Formula; Symmetry; Functional; Result
Mg3Ga9O16; P-4m2; r²SCAN; "reflectance difference between polarizations at 633 nm 1 points; average interband ε2 from 800 to 2500 nm 3.2; spectrally averaged (700–1350 nm) volume-normalised absorption of a small nanosphere in water 15.8 μm² per μm³; spectrally averaged (400–700 nm) volume-normalised absorption of a small nanosphere in water 2.6 μm² per μm³"
La2FeN2; I4/mmm; r²SCAN; bulk modulus K 113 GPa